* dicalcium nitride [R-3m, #166]: anisotropic Eliashberg theory in PBEsol anisotropic Eliashberg Tc 0.0 K